DFT results

* Nb2CuC MAX phase, (11-20) surface plane, 6.2 Å slab: hybrid DFT (HSE06) electron work function 3.2 eV
* full-Heusler TiMn2Ge in Fm-3m, (110) surface plane, 6.1 Å slab: DFT (PBEsol) (remark: doubtful) electron work function 4.6 eV
* ThPtIn in P-62m, (10-10) surface plane, 19.5 Å slab: r²SCAN+SOC electron work function 3.2 eV
* TbNiSb2 in P4/nmm, (100) surface plane, 4.3 Å slab: PBEsol+SOC electron work function 4.1 eV
* CePd2Si2 in I4/mmm, (100) surface plane, 6.2 Å slab: DFT (r2SCAN) (remark: doubtful) electron work function 3.9 eV
* NbNi3 in P6_3/mmc, (0001) surface plane, 4.3 Å slab: TASK electron work function 4.5 eV
* Ba3Ag2Zn4 in C2/m, (001) surface plane, 8.9 Å slab: BEEF-vdW electron work function 2.9 eV
* W7Cr6 in R-3m, (10-11) surface plane, 4.1 Å slab: DFT (PBEsol) electron work function 4.5 eV
* Ca2AuGa in Amm2, (010) surface plane, 6.1 Å slab: DFT-LDA electron work function 3.3 eV
* LuAuIn in P-62m, (10-10) surface, 13.3 Å film: DFT (r2SCAN) electron work function 3.8 eV
* TiCo2Al, (100) film, thickness ≈ 9 Å, indices referred to the ordered cell: hybrid DFT (HSE06) (remark: doubtful: the cells may be in different spin or electronic states, so their differences needn't come from the stated change) electron work function 4.4 eV
* YSc5P6 in C2/m, (010) surface, 5.6 Å film: DFT (r2SCAN) electron work function 4.4 eV
* AgZn4 in Immm, (001) surface plane, 13.6 Å slab: OFR2 electron work function 4.1 eV
* PdZn5 in Amm2, (110) surface plane, 5.8 Å slab: hybrid DFT (HSE06) electron work function 4.1 eV
* Pt2AgZn2, (100) film, thickness ≈ 7 Å, indices referred to the ordered cell: MVS electron work function 4.5 eV
* Cu3Au-type TiIr3, (111) surface plane, 11.1 Å slab: optB88-vdW electron work function 5.3 eV